Simulation summary

PBE run on TaZrC2 [P4/mmm] finished: ΔEf = -0.8 eV per atom